{"formula": "hexagonal Sc2Ru3Al", "sg": "P6_3/mmc", "xc": "r2SCAN", "unscreened free-electron (Drude) plasma energy [eV]": 3.40, "lowest principal unscreened plasma frequency [eV]": 3.17, "position of the lowest plasmon resonance [eV]": 16.62, "localized surface plasmon resonance quality factor −ε1/ε2 at 633 nm": 0.07, "solar absorptance αs (opaque) [%]": 36, "visible transmittance T_vis at a film thickness of 10 nm [%]": 17}
{"formula": "orthorhombic ScCoSn3", "sg": "Cmmm", "xc": "r2SCAN", "interband part of Im ε(ω) at a photon energy of 3 eV": 17, "interband part of Im ε(ω) at a photon energy of 5 eV": 9.3}
{"formula": "rhombohedral Ti3VS8", "sg": "R-3m", "xc": "HSE06", "theoretical band-gap energy [eV]": 0.00}
{"formula": "Ti4CuAlN2", "sg": "P-6m2", "xc": "r2SCAN", "modulus of the aluminum nuclear quadrupole coupling e²Qq/h [MHz]": 14.2, "highest-frequency Al NQR line [MHz]": 4.26, "EFG Vzz (N) [×10²¹ V/m²]": 0.02}